Simulation summary

bare Mo(110), surface Mo atom (bonded to 10 Mo, and to Si of the adsorbate; 0.1 Å above the adsorbate-free surface's top heavy atom) beside the adsorbed product of the step SiH3(NiPr2) → SiH3* + NiPr2*, coverage 0.89 per nm² / r²SCAN ΔSCF on r²SCAN+rVV10 geometries (remark: its lab check passed, but had no case like this; the product may have lower forms) / Fermi-referenced Mo 3d5/2 XPS binding energy calibrated to a single measured peak 227.67 eV / Mo 3d5/2 binding energy shift relative to the substrate peak -0.22 eV / initial-state Mo 3d5/2 chemical shift referenced to the substrate signal -0.13 eV / core-hole screening contribution to the Mo 3d5/2 BE shift relative to the substrate signal -0.09 eV